First-principles data

Q: What does r2SCAN give for Al6Pd5Rh (Cmmm, no. 65)?
A: The Drude plasma frequency is 6.69 eV, the rms band velocity at the Fermi level is 8.22 ×10⁵ m/s, the product of resistivity and mean free path is 9.39 ×10⁻¹⁶ Ω m², the lowest Drude plasma frequency is 6.47 eV, the highest plasma frequency ωp in any direction is 6.92 eV and the electrical resistivity times electron mean free path (ρ·λ) for transport along the best axis is 8.98 ×10⁻¹⁶ Ω m².

Task: estimate the r2SCAN result for VMoCrMn (F-43m).
Answer: Drude plasma frequency 4.29 eV, rms band velocity at the Fermi level 3.75 ×10⁵ m/s, product of resistivity and mean free path 11.3 ×10⁻¹⁶ Ω m² and transport spin polarisation -13 %

Task: estimate the r2SCAN result for Mg3NiY10 (P63/mmc, no. 194).
Answer: Drude plasma frequency 1.42 eV, rms band velocity at the Fermi level 1.44 ×10⁵ m/s, product of resistivity and mean free path 39.5 ×10⁻¹⁶ Ω m², lowest Drude plasma frequency 1.40 eV, highest plasma frequency ωp in any direction 1.43 eV and electrical resistivity times electron mean free path (ρ·λ) for transport along the best axis 38.5 ×10⁻¹⁶ Ω m²

Task: estimate the r2SCAN result for YSc2Pd2 (P4/mbm).
Answer: Drude plasma frequency 2.43 eV, rms band velocity at the Fermi level 2.43 ×10⁵ m/s, product of resistivity and mean free path 21.9 ×10⁻¹⁶ Ω m², lowest Drude plasma frequency 2.00 eV, highest plasma frequency ωp in any direction 3.11 eV and electrical resistivity times electron mean free path (ρ·λ) for transport along the best axis 14.8 ×10⁻¹⁶ Ω m²

Task: estimate the r2SCAN result for Al5Ir (I4/mcm, no. 140).
Answer: Drude plasma frequency 2.46 eV, rms band velocity at the Fermi level 3.89 ×10⁵ m/s, product of resistivity and mean free path 34.3 ×10⁻¹⁶ Ω m², lowest Drude plasma frequency 2.20 eV, highest plasma frequency ωp in any direction 2.59 eV and electrical resistivity times electron mean free path (ρ·λ) for transport along the best axis 31.9 ×10⁻¹⁶ Ω m²

Task: estimate the r²SCAN+rVV10 result for Cu2Sb (C2/m, no. 12).
Answer: Drude plasma frequency 6.06 eV, rms band velocity at the Fermi level 8.75 ×10⁵ m/s, product of resistivity and mean free path 12.4 ×10⁻¹⁶ Ω m², lowest Drude plasma frequency 5.23 eV, highest plasma frequency ωp in any direction 6.48 eV and electrical resistivity times electron mean free path (ρ·λ) for transport along the best axis 11.1 ×10⁻¹⁶ Ω m²

Q: What does r2SCAN give for Au2In9Sr3 (Immm, no. 71)?
A: The Drude plasma frequency is 3.87 eV, the rms band velocity at the Fermi level is 6.77 ×10⁵ m/s, the product of resistivity and mean free path is 23.4 ×10⁻¹⁶ Ω m², the lowest Drude plasma frequency is 3.54 eV, the highest plasma frequency ωp in any direction is 4.31 eV and the electrical resistivity times electron mean free path (ρ·λ) for transport along the best axis is 19.3 ×10⁻¹⁶ Ω m².

Q: What does r2SCAN give for Pd3RhSn4Sr2 (P-4m2, no. 115)?
A: The Drude plasma frequency is 4.64 eV, the rms band velocity at the Fermi level is 6.01 ×10⁵ m/s, the product of resistivity and mean free path is 14.4 ×10⁻¹⁶ Ω m², the lowest Drude plasma frequency is 3.07 eV, the highest plasma frequency ωp in any direction is 5.25 eV and the electrical resistivity times electron mean free path (ρ·λ) for transport along the best axis is 11.0 ×10⁻¹⁶ Ω m².

Task: estimate the r2SCAN result for In3LiRh4 (I4/mmm, no. 139).
Answer: Drude plasma frequency 5.41 eV, rms band velocity at the Fermi level 7.26 ×10⁵ m/s, product of resistivity and mean free path 13.2 ×10⁻¹⁶ Ω m², lowest Drude plasma frequency 5.29 eV, highest plasma frequency ωp in any direction 5.47 eV and electrical resistivity times electron mean free path (ρ·λ) for transport along the best axis 12.9 ×10⁻¹⁶ Ω m²

Q: What does r2SCAN give for Y5Sn (Cmmm)?
A: The Drude plasma frequency is 2.31 eV, the rms band velocity at the Fermi level is 2.58 ×10⁵ m/s, the product of resistivity and mean free path is 25.4 ×10⁻¹⁶ Ω m², the lowest Drude plasma frequency is 1.78 eV, the highest plasma frequency ωp in any direction is 2.79 eV and the electrical resistivity times electron mean free path (ρ·λ) for transport along the best axis is 17.7 ×10⁻¹⁶ Ω m².

Q: What does r2SCAN give for Al2Ba3Ge3 (Cmcm, no. 63)?
A: The Drude plasma frequency is 1.38 eV, the rms band velocity at the Fermi level is 3.40 ×10⁵ m/s, the product of resistivity and mean free path is 92.1 ×10⁻¹⁶ Ω m², the lowest Drude plasma frequency is 0.94 eV, the highest plasma frequency ωp in any direction is 1.94 eV and the electrical resistivity times electron mean free path (ρ·λ) for transport along the best axis is 48.3 ×10⁻¹⁶ Ω m².

Task: estimate the r2SCAN result for AuPdSc (I4mm, no. 107).
Answer: Drude plasma frequency 4.52 eV, rms band velocity at the Fermi level 5.03 ×10⁵ m/s, product of resistivity and mean free path 13.0 ×10⁻¹⁶ Ω m², lowest Drude plasma frequency 4.42 eV, highest plasma frequency ωp in any direction 4.73 eV and electrical resistivity times electron mean free path (ρ·λ) for transport along the best axis 11.3 ×10⁻¹⁶ Ω m²

Q: What does r2SCAN give for CaNiSi (C2/m, no. 12)?
A: The Drude plasma frequency is 3.60 eV, the rms band velocity at the Fermi level is 4.29 ×10⁵ m/s, the product of resistivity and mean free path is 18.2 ×10⁻¹⁶ Ω m², the lowest Drude plasma frequency is 1.92 eV, the highest plasma frequency ωp in any direction is 4.22 eV and the electrical resistivity times electron mean free path (ρ·λ) for transport along the best axis is 13.2 ×10⁻¹⁶ Ω m².

Task: estimate the r²SCAN+rVV10 result for Bi5InNb3 (P6/mmm, no. 191).
Answer: Drude plasma frequency 3.02 eV, rms band velocity at the Fermi level 3.95 ×10⁵ m/s, product of resistivity and mean free path 23.9 ×10⁻¹⁶ Ω m², lowest Drude plasma frequency 2.15 eV, highest plasma frequency ωp in any direction 3.37 eV and electrical resistivity times electron mean free path (ρ·λ) for transport along the best axis 20.1 ×10⁻¹⁶ Ω m²

Task: estimate the r2SCAN result for Au2NiZn5 (I4/mmm, no. 139).
Answer: Drude plasma frequency 7.19 eV, rms band velocity at the Fermi level 10.7 ×10⁵ m/s, product of resistivity and mean free path 10.5 ×10⁻¹⁶ Ω m², lowest Drude plasma frequency 5.80 eV, highest plasma frequency ωp in any direction 7.79 eV and electrical resistivity times electron mean free path (ρ·λ) for transport along the best axis 9.00 ×10⁻¹⁶ Ω m²

Task: estimate the r2SCAN result for Ge2IrSc2 (C2/m, no. 12).
Answer: Drude plasma frequency 2.94 eV, rms band velocity at the Fermi level 3.85 ×10⁵ m/s, product of resistivity and mean free path 24.1 ×10⁻¹⁶ Ω m², lowest Drude plasma frequency 2.26 eV, highest plasma frequency ωp in any direction 3.66 eV and electrical resistivity times electron mean free path (ρ·λ) for transport along the best axis 17.9 ×10⁻¹⁶ Ω m²

Q: What does r2SCAN give for AuNbTa3 (P-1, no. 2)?
A: The Drude plasma frequency is 3.02 eV, the rms band velocity at the Fermi level is 2.61 ×10⁵ m/s, the product of resistivity and mean free path is 15.3 ×10⁻¹⁶ Ω m², the lowest Drude plasma frequency is 2.84 eV, the highest plasma frequency ωp in any direction is 3.12 eV and the electrical resistivity times electron mean free path (ρ·λ) for transport along the best axis is 14.2 ×10⁻¹⁶ Ω m².

Q: What does r2SCAN give for Fe3Ge4Mg2 (Fmmm, no. 69)?
A: The Drude plasma frequency is 2.42 eV, the rms band velocity at the Fermi level is 2.69 ×10⁵ m/s, the product of resistivity and mean free path is 26.4 ×10⁻¹⁶ Ω m², the lowest Drude plasma frequency is 1.47 eV, the highest plasma frequency ωp in any direction is 3.01 eV and the electrical resistivity times electron mean free path (ρ·λ) for transport along the best axis is 18.9 ×10⁻¹⁶ Ω m².

Q: What does r2SCAN give for D03 LaMg3?
A: The Drude plasma frequency is 4.13 eV, the rms band velocity at the Fermi level is 6.02 ×10⁵ m/s and the product of resistivity and mean free path is 17.5 ×10⁻¹⁶ Ω m².

Q: What does r2SCAN give for AgAuTe2 (P4/mmm, no. 123)?
A: The Drude plasma frequency is 7.53 eV, the rms band velocity at the Fermi level is 10.4 ×10⁵ m/s, the product of resistivity and mean free path is 9.15 ×10⁻¹⁶ Ω m², the lowest Drude plasma frequency is 7.44 eV, the highest plasma frequency ωp in any direction is 7.58 eV and the electrical resistivity times electron mean free path (ρ·λ) for transport along the best axis is 9.05 ×10⁻¹⁶ Ω m².

Q: What does r2SCAN give for Mn3Ru4V (Pmmm, no. 47)?
A: The Drude plasma frequency is 4.37 eV, the rms band velocity at the Fermi level is 4.39 ×10⁵ m/s, the product of resistivity and mean free path is 12.4 ×10⁻¹⁶ Ω m², the lowest Drude plasma frequency is 4.02 eV, the highest plasma frequency ωp in any direction is 4.71 eV and the electrical resistivity times electron mean free path (ρ·λ) for transport along the best axis is 10.5 ×10⁻¹⁶ Ω m².

Task: estimate the r2SCAN result for CS3Ti3 (P21/m, no. 11).
Answer: Drude plasma frequency 1.95 eV, rms band velocity at the Fermi level 2.84 ×10⁵ m/s, product of resistivity and mean free path 40.2 ×10⁻¹⁶ Ω m², lowest Drude plasma frequency 0.79 eV, highest plasma frequency ωp in any direction 3.08 eV and electrical resistivity times electron mean free path (ρ·λ) for transport along the best axis 16.8 ×10⁻¹⁶ Ω m²

Q: What does r2SCAN give for Ge6Mn6Sc (Immm, no. 71)?
A: The Drude plasma frequency is 3.00 eV, the rms band velocity at the Fermi level is 3.49 ×10⁵ m/s, the product of resistivity and mean free path is 21.9 ×10⁻¹⁶ Ω m², the lowest Drude plasma frequency is 2.51 eV, the highest plasma frequency ωp in any direction is 3.80 eV and the electrical resistivity times electron mean free path (ρ·λ) for transport along the best axis is 15.9 ×10⁻¹⁶ Ω m².

Q: What does r2SCAN give for Mg5Au6Ga (Immm)?
A: The Drude plasma frequency is 7.07 eV, the rms band velocity at the Fermi level is 11.4 ×10⁵ m/s, the product of resistivity and mean free path is 11.6 ×10⁻¹⁶ Ω m², the lowest Drude plasma frequency is 6.69 eV, the highest plasma frequency ωp in any direction is 7.40 eV and the electrical resistivity times electron mean free path (ρ·λ) for transport along the best axis is 10.7 ×10⁻¹⁶ Ω m².

Q: What does r2SCAN give for GaNi2Sc4Zn (R-3m, no. 166)?
A: The Drude plasma frequency is 4.64 eV, the rms band velocity at the Fermi level is 4.82 ×10⁵ m/s, the product of resistivity and mean free path is 11.2 ×10⁻¹⁶ Ω m², the lowest Drude plasma frequency is 4.62 eV, the highest plasma frequency ωp in any direction is 4.66 eV and the electrical resistivity times electron mean free path (ρ·λ) for transport along the best axis is 11.2 ×10⁻¹⁶ Ω m².

Task: estimate the r2SCAN result for LuPd2Th (Amm2, no. 38).
Answer: Drude plasma frequency 4.11 eV, rms band velocity at the Fermi level 4.34 ×10⁵ m/s, product of resistivity and mean free path 13.9 ×10⁻¹⁶ Ω m², lowest Drude plasma frequency 3.52 eV, highest plasma frequency ωp in any direction 4.60 eV and electrical resistivity times electron mean free path (ρ·λ) for transport along the best axis 11.1 ×10⁻¹⁶ Ω m²

Task: estimate the r2SCAN result for NiRhSn2Sr (P4/nmm, no. 129).
Answer: Drude plasma frequency 3.92 eV, rms band velocity at the Fermi level 5.42 ×10⁵ m/s, product of resistivity and mean free path 18.2 ×10⁻¹⁶ Ω m², lowest Drude plasma frequency 3.36 eV, highest plasma frequency ωp in any direction 4.17 eV and electrical resistivity times electron mean free path (ρ·λ) for transport along the best axis 15.5 ×10⁻¹⁶ Ω m²

Task: estimate the r2SCAN result for Ni7Rh2Cu2 (P-1).
Answer: Drude plasma frequency 4.27 eV, rms band velocity at the Fermi level 2.88 ×10⁵ m/s, product of resistivity and mean free path 11.1 ×10⁻¹⁶ Ω m², lowest Drude plasma frequency 3.83 eV, highest plasma frequency ωp in any direction 4.62 eV and electrical resistivity times electron mean free path (ρ·λ) for transport along the best axis 9.96 ×10⁻¹⁶ Ω m²

Task: estimate the r2SCAN result for Sc4Ga5Al (P4/m).
Answer: Drude plasma frequency 3.63 eV, rms band velocity at the Fermi level 4.55 ×10⁵ m/s, product of resistivity and mean free path 17.8 ×10⁻¹⁶ Ω m², lowest Drude plasma frequency 3.55 eV, highest plasma frequency ωp in any direction 3.68 eV and electrical resistivity times electron mean free path (ρ·λ) for transport along the best axis 17.4 ×10⁻¹⁶ Ω m²

Q: What does r2SCAN give for Sc2Nb3Si4 (Pnma)?
A: The Drude plasma frequency is 1.95 eV, the rms band velocity at the Fermi level is 2.74 ×10⁵ m/s, the product of resistivity and mean free path is 38.0 ×10⁻¹⁶ Ω m², the lowest Drude plasma frequency is 1.55 eV, the highest plasma frequency ωp in any direction is 2.28 eV and the electrical resistivity times electron mean free path (ρ·λ) for transport along the best axis is 28.0 ×10⁻¹⁶ Ω m².

Task: estimate the r²SCAN+rVV10 result for Ba2IrNiSi2 (P-4m2, no. 115).
Answer: Drude plasma frequency 2.84 eV, rms band velocity at the Fermi level 4.37 ×10⁵ m/s, product of resistivity and mean free path 27.5 ×10⁻¹⁶ Ω m², lowest Drude plasma frequency 1.92 eV, highest plasma frequency ωp in any direction 3.20 eV and electrical resistivity times electron mean free path (ρ·λ) for transport along the best axis 21.7 ×10⁻¹⁶ Ω m²

Q: What does r2SCAN give for Ti3Mn3GeSi2 (P-62m)?
A: The Drude plasma frequency is 2.27 eV, the rms band velocity at the Fermi level is 2.71 ×10⁵ m/s, the product of resistivity and mean free path is 28.9 ×10⁻¹⁶ Ω m², the lowest Drude plasma frequency is 1.59 eV, the highest plasma frequency ωp in any direction is 3.24 eV and the electrical resistivity times electron mean free path (ρ·λ) for transport along the best axis is 15.7 ×10⁻¹⁶ Ω m².